DFT results

| Compound | Space group | Functional | r²SCAN energy gap without spin-orbit interaction [eV] |
|---|---|---|---|
| C8H11N3O6S | P-1, triclinic | r2SCAN | 3.39 |